Computed values

When Ru3Pt intermetallic (Immm, No. 71) is calculated with PBE, the density of electronic states g(E) within roughly 0.2 eV on either side of the Fermi level is 1.420 states/eV per atom and the mean carrier speed at the Fermi energy is 3.280 10⁵ m/s.

We ran MS2 on Se (elemental selenium) (Pmma, No. 51) and found that its density of electronic states g(E) within roughly 0.4 eV on either side of the Fermi level is 0.481 states/eV per atom.